crystal	symmetry	functional	bulk modulus B [GPa]
Cs6TeSF2	#225	r²SCAN+D4	20
CrWMoO9	P2/m	PET-MAD-S 1.6 (machine-learned potential)	170
Al6PSb3As2	#6	PET-OMat-S (machine-learned potential)	58
Li4Al3GaC4	#215	PBEsol	133
Al2AsP	#8	GFN1-xTB (tight binding)	68
ZnHg3Te4	P-43m	MACE-MPA-0 (machine-learned potential)	36
MnFe2Co2	#12	MEAM (force field)	190
LaYGeI2	#160	PBE+D3(BJ)	26